[r2SCAN+rVV10] TeSe (Cmcm): L* = 97, a* coordinate in CIELAB color space = 0.00, b* coordinate in CIELAB colour space = 1, CIELAB chroma C* = 1
[DFT-r2SCAN] monoclinic KCeVO₅ (C2/c, monoclinic): minimum vanadium–oxygen bond distance d_min = 1.71 angstrom, minimum cerium–oxygen bond distance d_min = 2.10 angstrom, minimum potassium–oxygen bond distance d_min = 2.61 angstrom
[DFT-r2SCAN] orthorhombic Li₂Ce₂Ge₃ (Cmcm, orthorhombic): maximum spin moment within an atomic sphere = 0.99 μ_B
[DFT-r2SCAN] monoclinic Nb₂PdPt₆ (C2/m, monoclinic): ε′(633 nm) = 1.1, imaginary part of the dielectric function at 633 nm = 31
[DFT-r2SCAN] tetragonal BaMg₂NiIn (P4/mmm, tetragonal): theoretical energy gap = 0.00 eV
[r2SCAN+rVV10] RbTl3U2S6 (C2/m): formation enthalpy = -1.25 eV/atom
[DFT-HSE06] triclinic SrIrF₆ (P-1, triclinic): theoretical direct band gap = 2.23 eV
[DFT-r2SCAN] trigonal CaScCu₂Si₂ (P-3m1, trigonal): mean atoms-in-molecules (AIM) basin volume for Ca = 14.2 Å3, mean atoms-in-molecules (AIM) basin volume for Sc = 10.4 Å3, mean atoms-in-molecules (AIM) basin volume for Cu = 17.2 Å3, mean atoms-in-molecules (AIM) basin volume for Si = 23.3 Å3
[r2SCAN+U] triclinic Gd₂CoPo₂O₆(SO₄)₂ (P-1, triclinic): m(Co) = 2.58 μ_B
[r2SCAN shifted to the HSE06 gap] SrTaO2N (Ima2): refractive index for 589 nm light polarised parallel to the a-axis = 3.32, refractive index n along [010] at λ = 589 nm = 2.70, n_c(589 nm) = 2.35
[DFT-r2SCAN] NbVRu (P4/nmm): bare Drude plasma energy = 4.72 eV, lowest unscreened intraband plasma energy over electric-field directions = 2.63 eV, lowest bulk plasmon energy = 10.48 eV, total solar absorptance of an opaque surface = 37 %, visible transmittance T_vis at a film thickness of 10 nm = 11 %, energy width ΔE of the hyperbolic window = 0.00 eV
[DFT-r2SCAN] orthorhombic YNiAl₄ (Cmcm, orthorhombic): ρ × λ (worst axis) = 33.6 ×10⁻¹⁶ Ω m²
[r2SCAN+rVV10] triclinic C₁₈H₁₇Cl₂NO₅ (P1, triclinic): ΔE(VB1–VB2) = 0.63 eV
[DFT-r2SCAN] cubic AuSbS (P2₁3, cubic): Fermi-level DOS projected onto Au 5d orbitals (per eV per Au atom) = 0.28, Fermi-level DOS projected onto Sb 5s orbitals (per eV per Sb atom) = 0.039, Fermi-level DOS projected onto Sb 5p orbitals (per eV per Sb atom) = 1.07, Fermi-level DOS projected onto S 3p orbitals (per eV per S atom) = 0.25
[r2SCAN shifted to the HSE06 gap] monoclinic Zr₂(AsO₄)₂(SO₄) (Cc, monoclinic): refractive index at 589 nm in a direction 52° from the a axis = 1.66, RI at 589 nm (17° from the c axis) = 1.68, refractive index n along [010] at λ = 589 nm = 1.68
[DFT-r2SCAN] Ag4Au4In (I4/mmm): interband imaginary permittivity ε″ at 0.5 eV = 116, interband imaginary permittivity ε″ at 0.75 eV = 37, interband imaginary permittivity ε″ at 1 eV = 20, interband imaginary permittivity ε″ at 1.25 eV = 8.8, interband imaginary permittivity ε″ at 1.5 eV = 5.7, interband imaginary permittivity ε″ at 2 eV = 3.4